DFT results

1. 3R beta-CuSCN, magnesium-on-copper substitution: HSE06 hybrid DFT (-/+) level relative to the valence band maximum 1.47 eV, (-/+) level's depth below the conduction band minimum 1.95 eV
2. Al3BC3 [P6_3cm], carbon vacancy defect, site 6c at 0.33 0 0.02: r2SCAN with HSE06 band edges (remark: further charges may be stable) (+/2+) level relative to the valence band maximum 1.30 eV, (+/2+) level's depth below the conduction band minimum 1.28 eV, (0/+) level relative to the valence band maximum 1.80 eV, (0/+) level's depth below the conduction band minimum 0.77 eV, (-/0) level relative to the valence band maximum 2.47 eV, (-/0) level's depth below the conduction band minimum 0.10 eV